First-principles data

At the HSE level, the cadmium lead sulfide Cd3PbS4 (Amm2) shows a calculated band-gap energy of 1.2 eV. At the r2SCAN+rVV10 level, the hafnium platinum selenide HfPtSe4 (P-3m1) shows a calculated band-gap energy of 0.4 eV.